Calculated properties

Task: estimate the DFT (r2SCAN) result for CaC₂ (calcium acetylide) in No. 139.
Answer: density 2.23 g/cc, ΔE vs. competing phases 94 meV per atom and cohesive energy (E_coh) 5.91 eV atom⁻¹
When CaC2 (I4/mmm) is measured, the density is 2.22 g/cm³ (specific gravity).

Q: What does DFT (r2SCAN) give for Cu4ZrSe4 in P2/m?
A: The density is 6.37 g/cc, the ΔE vs. competing phases is 55 meV per atom and the cohesive energy (E_coh) is 4.08 eV atom⁻¹.

Q: What does r2SCAN+rVV10 give for CsSmMnSe₃ in No. 63?
A: The density is 5.13 g/cc and the ΔE vs. competing phases is -2 meV per atom.

Task: estimate the r2SCAN+rVV10 result for Rb2HgSnS4 in C2.
Answer: density 4.43 g/cc, ΔE vs. competing phases 2 meV per atom and cohesive energy (E_coh) 3.15 eV atom⁻¹

Task: estimate the DFT (r2SCAN) result for NaCa6La in Fm-3m (no spin).
Answer: density 1.99 g/cc, cohesive energy (E_coh) 2.10 eV atom⁻¹ and N(E_F) 1.872 per eV per atom

Task: estimate the DFT (r2SCAN) result for Ti₃Mn₂In in No. 123.
Answer: density 6.79 g/cc, ΔE vs. competing phases 46 meV per atom, cohesive energy (E_coh) 3.99 eV atom⁻¹ and N(E_F) 0.40 per eV per atom

Task: estimate the DFT (r2SCAN) result for HfFe4As2 in P42/mnm.
Answer: density 9.42 g/cc, ΔE vs. competing phases 91 meV per atom, cohesive energy (E_coh) 4.67 eV atom⁻¹ and N(E_F) 0.59 per eV per atom

Task: estimate the DFT (r2SCAN) result for LiFe₆Ge₅ in No. 166.
Answer: density 7.28 g/cc, ΔE vs. competing phases 0 meV per atom, cohesive energy (E_coh) 4.18 eV atom⁻¹ and N(E_F) 0.41 per eV per atom
Experiment gives LiFe6Ge5 (monoclinic, C2/m) a density of 7.16 g/cm³ (directly measured, not X-ray density).

Q: What does DFT (r2SCAN) give for Cu₂NiO₃ in No. 59?
A: The density is 6.63 g/cc, the ΔE vs. competing phases is 44 meV per atom and the cohesive energy (E_coh) is 4.35 eV atom⁻¹.

Task: estimate the DFT (r2SCAN) result for CsClO₃ (cesium chlorate) in No. 160.
Answer: density 3.66 g/cc, ΔE vs. competing phases 90 meV per atom and cohesive energy (E_coh) 2.93 eV atom⁻¹
As measured, CsClO3 (R3m) has a density of 3.57 g/cm³ (hexagonal, 298 K).

Q: What does DFT (r2SCAN) give for Fe₁₃Si₂ in No. 2?
A: The density is 7.51 g/cc, the ΔE vs. competing phases is 11 meV per atom, the cohesive energy (E_coh) is 4.79 eV atom⁻¹ and the N(E_F) is 0.52 per eV per atom.

Q: What does DFT (r2SCAN) give for Ca₂NBr (calcium nitride bromide) in No. 166?
A: The density is 3.55 g/cc, the ΔE vs. competing phases is -126 meV per atom and the cohesive energy (E_coh) is 4.21 eV atom⁻¹.